{"formula": "3C-SiC", "sg": "F-43m", "case": "point defect Fe_{Si}, 3C, +2 charge state, spin-1, nearly tetrahedral (T_d) symmetry", "xc": "r²SCAN on HSE06 geometries", "remark": "may be spin-contaminated", "integrated spin density summed over all C sites [electrons]": -0.47, "integrated spin density summed over all Fe sites [electrons]": 2.29, "integrated spin density summed over all Si sites [electrons]": 0.17}
{"formula": "C", "sg": "Fd-3m", "case": "Ru on C's site, charge -1, spin 1/2, about C3v symmetry", "xc": "DD-PBE0 on HSE06 geometries", "integrated spin density summed over all C sites [electrons]": 0.70, "integrated spin density summed over all Ru sites [electrons]": 0.30}